{"compound": "Pd2CuSn", "space_group": "P4/mmm", "method": "r²SCAN", "formation energy [eV/atom]": -0.35}
{"compound": "cubic Fr₂LiBiBr₆", "space_group": "Fm3̄m", "method": "r2SCAN+rVV10", "formation energy [eV/atom]": -1.54}
{"compound": "tetragonal BaZn₂Si₂", "space_group": "I4/mmm", "method": "r²SCAN", "formation energy [eV/atom]": -0.35}
{"compound": "orthorhombic TaPdSi", "space_group": "Pnma", "method": "r²SCAN", "formation energy [eV/atom]": -0.63}
{"compound": "tetragonal PtCuZn₂", "space_group": "I4/mmm", "method": "r²SCAN", "formation energy [eV/atom]": -0.40}
{"compound": "quadruple perovskite GdCu₃Fe₄O₁₂", "method": "r2SCAN+U", "formation energy [eV/atom]": -1.56}
{"compound": "monoclinic Ag₅Al₆", "space_group": "C2/m", "method": "r²SCAN", "formation energy [eV/atom]": -0.01}
{"compound": "monoclinic Tl₄GeSe₄", "space_group": "C2/c", "method": "r2SCAN+rVV10", "formation energy [eV/atom]": -0.46}
{"compound": "hexagonal Ca₄Mg₃", "space_group": "P6/mmm", "method": "r²SCAN", "formation energy [eV/atom]": -0.03}
{"compound": "NaCrPaS4", "space_group": "Imma", "method": "r²SCAN", "formation energy [eV/atom]": -1.48}
{"compound": "CuMn(PO4)2", "space_group": "P1", "method": "r2SCAN+U", "formation energy [eV/atom]": -1.98}
{"compound": "orthorhombic Cu₄AuGe", "space_group": "Imma", "method": "r²SCAN", "formation energy [eV/atom]": 0.04}